compound & symmetry & theory & remark & alloy formation enthalpy from the P42/mnm parent compounds CuC$_4$N$_6$ and CoC$_4$N$_6$ [meV per atom] \\
\hline
CoCuC$_8$N$_{12}$ & Cmmm & HSE06 hybrid DFT & not the ground state; doubtful: it includes the strain energy of another functional's geometry & 83.05 \\